DFT results

the Ba₂IrO₆ (101̄0) surface (P6₃mc) (outermost layer half a plane of Ba, subsurface O) was studied in r2SCAN meta-GGA, where its out-of-plane displacement of outer barium atoms (positive away from the slab centre) equals -0.38 Å.
the Ca₂MnTaO₆ (121̄) surface (P2₁/m) (outermost layer half a plane of O, subsurface half a plane of O and 2 O) was studied in r2SCAN+U, where its out-of-plane displacement of outer oxygen atoms (positive away from the slab centre) equals -0.18 Å.